Compound & System & Method & Shortest adsorbate–surface Zr–Rh distance [Å] & Shortest adsorbate–surface Cl–Rh distance [Å] & Largest-magnitude change in Zr-Cl bond length on adsorption (signed) [Å] \\
\hline
ZrCl$_{4}$ on clean Rh(111) & associative (non-dissociative) adsorption at 1.01 nm⁻² & r2SCAN+rVV10 & 2.35 & 2.41 & 0.249 \\